Calculated properties

* Ba₄Ir₂O₁₂Ti (#186): r2SCAN meta-GGA energy of formation -2.27 eV/atom
* Ba3Fe2Sc2P2O5 (I4/mmm): r2SCAN meta-GGA energy of formation -2.51 eV/atom
* Mn₂O₄W (#227): r²SCAN+U energy of formation -1.83 eV/atom
* CaF₇NiY (#4): r²SCAN+U energy of formation -3.75 eV/atom
* NbRuS₄ (#2): r²SCAN+rVV10 energy of formation -0.90 eV/atom
* AlOPZn (#29): r²SCAN+rVV10 energy of formation -1.50 eV/atom
* As₂O₅Zr (#2): r²SCAN+rVV10 energy of formation -2.24 eV/atom
* Cu5O4F (P-1): HSE06 hybrid DFT energy of formation -0.83 eV/atom